DFT results

Formula	Case	Method	Remark	Zn 2p core-level shift (CLS) from the mean Zn binding energy in the pristine film [eV]
a-InGaZnO<sub>4</sub> model prepared by cooling at 3 K/ps	Zn atom (with a share of the trapped electrons; neighbours O at 1.93, 2.05 and 2.20 Å; nearest metal Ga at 2.39 Å; 4.01 Å from the defect) at interstitial H (charge -1; as a hydroxyl; nearest metals Ga at 2.4 Å, Zn at 2.5 Å, Zn at 2.6 Å, In at 2.7 Å and In at 2.8 Å)	HSE06 ΔSCF on r2SCAN geometries	not checked against measurements; a learned potential made the glass; metals trap two of the electrons, and in HSE06 such forms are almost never as stable as charge +1; includes a lasting rearrangement of the glass; without the cell's charged background, about 0.2 eV higher per unit of positive charge	0.07